Calculated properties

r2SCAN on HSE06 geometries predicts that B-site Be next to B-site C in hexagonal BN (at the measured lattice, charge -1, spin 1/2, about Cs symmetry, nucleus: B with 3 N at 1.40 to 1.48 Å, 2.54 Å from the atom with the most spin) (remark: in a test radical the isotropic part was over 25% off the all-electron value) has an isotropic ¹¹B hyperfine coupling constant of 6.08 MHz and a ¹¹B anisotropic hyperfine constant b (A∥ = a + 2b) of 2.45 MHz.